GGA-PBEsol gives tetragonal TiNi2Al in I4/mmm a cell volume per atom of 12 Å3/atom. GGA-PBEsol gives triclinic ScSe2 in P-1 a cell volume per atom of 23 Å3/atom. r²SCAN gives triclinic Ca2Sn3Zn in P1 a cell volume per atom of 26 Å3/atom. MACE-MPA-0+D3(BJ) (machine-learned potential) predicts that Cd2Zn3S4Se in I-4m2 has a cell volume per atom of 22 Å3/atom.